First-principles data

crystal & system & theory & remark & core-level Hf 4f7/2 binding energy (from the vacuum level of the adsorbate-free surface, calibrated to one measured line) [eV] \\
\hline
amorphous HfO2 with 6.7 F per nm² & surface Hf atom (bonded to 3 O and 3 F, and to Cl of the adsorbate; 2.7 Å below the adsorbate-free surface's top heavy atom) beside reacted Si2Cl6 (split into Cl5FSi2 (with F from the slab, on Hf) and Cl (on Hf)), coverage 0.84 per nm² & HSE06 ΔSCF on r2SCAN+rVV10 geometries & its lab check passed, but had no case like this; one small patch, and a learned potential made the glass; the surface is metastable, as it has a lower form; its calibration, in a metal, may not carry over; other products may be lower; less sure for a transition metal in a compound & 22.79 \\